Calculated properties

BiSb5Se3Te6 [Cm, #8], nanosheet, N = 2 layers | PET-OMAD-S+D3(BJ) (machine-learned potential) | energy of cleavage: 0.71 J/m2